Computed values

We ran r²SCAN on Gd4Cu2O (I4/mmm) (remark: metallic, and in good metals electrons carry most of the heat) and found that its B/G is 2.75, its longitudinal wave speed cL is 3.61 km s⁻¹, its shear wave velocity is 1.79 km s⁻¹, its average elastic wave velocity vm is 2.01 km s⁻¹, its Debye temperature θD is 213 K and its amorphous limit of the lattice thermal conductivity is 0.51 W/(m·K).

We ran r²SCAN on Sc12Ni6Al (Im-3) (remark: metallic, and in good metals electrons carry most of the heat) and found that its B/G is 2.28, its longitudinal wave speed cL is 5.54 km s⁻¹, its shear wave velocity is 2.92 km s⁻¹, its average elastic wave velocity vm is 3.26 km s⁻¹, its Debye temperature θD is 363 K and its amorphous limit of the lattice thermal conductivity is 0.89 W/(m·K).

When ScMg3Rh4 (R-3m) is calculated with r²SCAN (remark: metallic, and in good metals electrons carry most of the heat), the B/G is 2.04, the longitudinal wave speed cL is 5.53 km s⁻¹, the shear wave velocity is 3.01 km s⁻¹, the average elastic wave velocity vm is 3.36 km s⁻¹, the Debye temperature θD is 404 K and the amorphous limit of the lattice thermal conductivity is 1.0 W/(m·K).

We ran r²SCAN on V3Ga4 (P4/nmm) (remark: metallic, and in good metals electrons carry most of the heat) and found that its B/G is 1.34, its longitudinal wave speed cL is 5.76 km s⁻¹, its shear wave velocity is 3.52 km s⁻¹, its average elastic wave velocity vm is 3.89 km s⁻¹, its Debye temperature θD is 471 K and its amorphous limit of the lattice thermal conductivity is 1.2 W/(m·K).

When FePdF6 (R-3) is calculated with r2SCAN+U, the B/G is 1.18, the longitudinal wave speed cL is 4.04 km s⁻¹, the shear wave velocity is 2.55 km s⁻¹, the average elastic wave velocity vm is 2.80 km s⁻¹, the Debye temperature θD is 358 K and the amorphous limit of the lattice thermal conductivity is 0.94 W/(m·K).

We ran r2SCAN+rVV10 on Y4AgTe2Se (P2/m) (remark: metallic, and in good metals electrons carry most of the heat) and found that its B/G is 2.17, its longitudinal wave speed cL is 4.20 km s⁻¹, its shear wave velocity is 2.25 km s⁻¹, its average elastic wave velocity vm is 2.51 km s⁻¹, its Debye temperature θD is 249 K and its amorphous limit of the lattice thermal conductivity is 0.54 W/(m·K).

We ran r²SCAN on LaCu2GaSi (I4mm) (remark: metallic, and in good metals electrons carry most of the heat) and found that its B/G is 1.74, its longitudinal wave speed cL is 5.15 km s⁻¹, its shear wave velocity is 2.94 km s⁻¹, its average elastic wave velocity vm is 3.27 km s⁻¹, its Debye temperature θD is 373 K and its amorphous limit of the lattice thermal conductivity is 0.90 W/(m·K).

We ran r²SCAN on Mg2TaPt9 (P4/mmm) (remark: metallic, and in good metals electrons carry most of the heat) and found that its B/G is 2.26, its longitudinal wave speed cL is 4.47 km s⁻¹, its shear wave velocity is 2.36 km s⁻¹, its average elastic wave velocity vm is 2.64 km s⁻¹, its Debye temperature θD is 316 K and its amorphous limit of the lattice thermal conductivity is 0.83 W/(m·K).

When CaLa2HfO6 (R3) is calculated with r²SCAN, the B/G is 1.94, the longitudinal wave speed cL is 5.41 km s⁻¹, the shear wave velocity is 2.99 km s⁻¹, the average elastic wave velocity vm is 3.33 km s⁻¹, the Debye temperature θD is 404 K and the amorphous limit of the lattice thermal conductivity is 1.0 W/(m·K).

We ran r²SCAN on SrCuSeF (P4/nmm) and found that its B/G is 2.33, its longitudinal wave speed cL is 4.28 km s⁻¹, its shear wave velocity is 2.24 km s⁻¹, its average elastic wave velocity vm is 2.50 km s⁻¹, its Debye temperature θD is 284 K and its amorphous limit of the lattice thermal conductivity is 0.71 W/(m·K).

We ran r2SCAN+U on Fe2OF3 (Imma) and found that its B/G is 2.83, its longitudinal wave speed cL is 6.65 km s⁻¹, its shear wave velocity is 3.26 km s⁻¹, its average elastic wave velocity vm is 3.66 km s⁻¹, its Debye temperature θD is 481 K and its amorphous limit of the lattice thermal conductivity is 1.4 W/(m·K).

When YInF6 (Fm-3m) is calculated with r²SCAN, the B/G is 2.60, the longitudinal wave speed cL is 6.15 km s⁻¹, the shear wave velocity is 3.10 km s⁻¹, the average elastic wave velocity vm is 3.48 km s⁻¹, the Debye temperature θD is 387 K and the amorphous limit of the lattice thermal conductivity is 0.96 W/(m·K).

When YBi2O4I (P4/mmm) is calculated with r²SCAN, the B/G is 1.76, the longitudinal wave speed cL is 4.05 km s⁻¹, the shear wave velocity is 2.30 km s⁻¹, the average elastic wave velocity vm is 2.56 km s⁻¹, the Debye temperature θD is 288 K and the amorphous limit of the lattice thermal conductivity is 0.69 W/(m·K).

When Ho6Mn23 (Fm-3m) is calculated with r²SCAN (remark: metallic, and in good metals electrons carry most of the heat), the B/G is 1.13, the longitudinal wave speed cL is 4.54 km s⁻¹, the shear wave velocity is 2.89 km s⁻¹, the average elastic wave velocity vm is 3.18 km s⁻¹, the Debye temperature θD is 364 K and the amorphous limit of the lattice thermal conductivity is 0.85 W/(m·K).

When YZr2As3 (Immm) is calculated with r²SCAN (remark: metallic, and in good metals electrons carry most of the heat), the B/G is 1.69, the longitudinal wave speed cL is 5.55 km s⁻¹, the shear wave velocity is 3.19 km s⁻¹, the average elastic wave velocity vm is 3.55 km s⁻¹, the Debye temperature θD is 379 K and the amorphous limit of the lattice thermal conductivity is 0.86 W/(m·K).

When AlSbO4 (Cmmm) is calculated with r²SCAN, the B/G is 1.68, the longitudinal wave speed cL is 8.38 km s⁻¹, the shear wave velocity is 4.83 km s⁻¹, the average elastic wave velocity vm is 5.36 km s⁻¹, the Debye temperature θD is 736 K and the amorphous limit of the lattice thermal conductivity is 2.1 W/(m·K).